Calculated properties

Formula  Space group  System  Functional  Remark  Formation energy [eV per atom]  lab value
ZrSSe  R3m  -  LDA  -  -1.4  -
Nb4CN3  R-3m  -  PET-OMAD-S (machine-learned potential)  -  -1.1  -
AuGa3 intermetallic  Fm-3m  -  PBEsol  -  0.0  -
Ga2NAs  Pmn2_1  -  MACE-MPA-0 (machine-learned potential)  -  -0.2  -
Pb3Ge5 (lead germanide)  Pmm2  -  PET-OMat-S (machine-learned potential)  -  0.2  -
In2GaAlN4 (indium gallium aluminum nitride)  P-4m2  -  PBEsol  -  -0.5  -
AuIn intermetallic  P3m1  -  PET-OMAD-S (machine-learned potential)  doubtful: it relaxed to a cell whose proportions differ from the given one's by over 8%  0.0  AuIn (phase not stated): formation enthalpy -10.8 kcal/mol (298.15 K)
cubic WNaO3  -  -  PBE  -  -2.1  -
TaNbAl6  C2/m  -  PET-OMat-S (machine-learned potential)  -  -0.4  -
CaMg4Sc intermetallic  P-6m2  -  PET-OMat-S (machine-learned potential)  -  0.0  -
CaAl2ZrO6  P4/mmm  -  SCAN  doubtful: it includes the strain energy of another functional's geometry  -3.3  -
TiTaSi4  F222  -  LDA  -  -0.6  -
CdAuAlS4  R3m  -  MACE-MPA-0 (machine-learned potential)  doubtful: it relaxed to a cell whose proportions differ from the given one's by over 8%  -0.4  -
Ga5InSb2As4  Pm  -  PBE  -  -0.2  -
EuTb2Cr2O7 (europium terbium chromium oxide)  C2/m  -  PBE+U  -  -3.2  -
In2Ga3Sb5 (indium gallium antimonide)  R3m  -  SevenNet-l3i5 (machine-learned potential)  -  -0.1  -
Ta2PtNiSi2 (tantalum platinum nickel silicide)  P2_1/m  -  PBE  doubtful: it includes the strain energy of another functional's geometry  -0.7  -
Ag3Zn  R-3m  -  PET-OMat-S (machine-learned potential)  -  0.0  -
Sn2Ge3Se3Te2  R3m  -  PBE  -  -0.3  -
Mo2S3Se  P-3m1  P-3m1 ordering, 5% unlike pairs  PBE+D3(BJ)  -  -0.9  -
WNbCN  R3m  -  PBE  -  -0.4  -
ZrTi3O8 (zirconium titanium oxide)  Pm  -  MACE-MPA-0 (machine-learned potential)  doubtful  -3.3  -
TiHfCaBaO6  I-4  -  LDA  -  -3.6  -
Ca2SbTaO6  I4/m  -  PBE  -  -2.4  -